PBEsol at r2SCAN's lattice gives the Fe(Ga)–F(N) pair in wurtzite GaN (charge +1, Cs symmetry, atom: the defect's F, with 3 Ga as neighbours) a largest wavenumber from the one-atom partial Hessian (rest of the lattice frozen) of 283 cm-1.